Compound & System & Functional & Remark & net growth per cycle (GPC) of Rh at 300 °C [atoms/nm²] \\
\hline
thermal atomic layer deposition of Rh on Rh(111) using [RhCl(PF3)2]2 and HCHO & doses: 10 Pa for 2 s then 100 Pa for 10 s, with 5 s purges & a mean-field microkinetic model on optB88-vdW//rev-vdW-DF2 (worse than guessing on published processes) & this model missed its lab check; self-limited growth, with solid Rh2P favoured & 6.6 \\